Simulation summary

potassium triselenide (K₂Se₃) in Cmc2₁, -1% biaxial strain in the (010) plane by DFT (LDA) -> calculated band gap 0.7 eV
CdSnGe2O7 in C2, -2.4% biaxial strain in the (001) plane, other dimensions held by HSE06@PBE -> calculated band gap 3.9 eV